1. YAgSSe (Cmm2), +2.25% [010] uniaxial strain, lateral dimensions fixed: r2SCANh calculated energy gap 1.90 eV
2. Y$_{2}$AgSn (Amm2): HSE03 calculated energy gap 0.00 eV
3. orthorhombic InAlGa₂P₂Bi₂ (Amm2): DFT-r2SCAN calculated energy gap 0.00 eV
4. AuC$_{4}$N$_{3}$ (Ima2): PBEsol+D3 calculated energy gap 2.98 eV
5. MgCu$_{2}$SiTe$_{4}$ (I-42m): DFT-PBEsol calculated energy gap 0.71 eV
6. TiNi6In (P4/mmm): DFT-HSE06 calculated energy gap 0.00 eV
7. MgBi$_{2}$F$_{12}$ (P-1): HSE06+D3(BJ) calculated energy gap 4.92 eV
8. ordered Lu$_{2}$Te$_{1.5}$S$_{1.5}$ (Pm): vdW-DF2 calculated energy gap 1.01 eV
9. Cu$_{6}$SnTeSe$_{4}$S$_{4}$ (Imm2): optB88-vdW calculated energy gap 0.00 eV
10. Ga2SnGeSe2 (Cm): HSE06+D3(BJ) calculated energy gap 0.00 eV
11. Na$_{2}$CdSnTe$_{4}$ (I-4), using the Na$_{2}$ZnSnTe$_{4}$ cell parameters: HISS+SOC calculated energy gap 2.15 eV
12. Mg3ZnO4 (P3m1), -1% uniaxial strain along [0001]: WC calculated energy gap 2.10 eV
13. Cs$_{2}$NaInI$_{4}$ (P2/m): CAM-B3LYP calculated energy gap 6.07 eV
14. WTiNb₂C₄ (Pmm2, orthorhombic), on the lattice of WTiMo2C4: DFT-HSE06 calculated energy gap 0.00 eV
15. Nb$_{5}$Mo (Cmmm): r2SCAN+SOC calculated energy gap 0.00 eV
16. Ca$_{3}$SeTe$_{2}$ (Immm): DD-PBE0+SOC calculated energy gap 2.37 eV
17. ZnAl$_{2}$SnAs$_{4}$ (I-42m): DFT-HSE06 calculated energy gap 1.61 eV
18. InGa2Sb3 (I-4m2), at 1 GPa: r2SCANh calculated energy gap 0.67 eV
19. Sr2Pb3GeSb3As (Cm): HLE16 calculated energy gap 0.27 eV
20. Li$_{2}$AgIn (F-43m): HISS calculated energy gap 0.00 eV
21. MgSe (P4$_{2}$/mnm): DFT-PBEsol calculated energy gap 2.51 eV; vs experiment: MgSe (zincblende, F-43m): band gap 4.0 eV
22. CSi$_{11}$ (P3m1): DFT-r2SCAN calculated energy gap 0.00 eV
23. Al$_{4}$BAs$_{3}$Sb$_{2}$ (R3m), at p = 1 GPa: DFT-r2SCAN calculated energy gap 0.00 eV
24. InS (Pnnm), biaxial ε$_{∥}$ = -1.6%, (001) plane: DFT-HSE06 (remark: doubtful: the result may owe much to the strain of another method's geometry) calculated energy gap 2.27 eV; vs experiment: unstrained InS (β, orthorhombic, Pnnm): band gap 2.07 eV (indirect)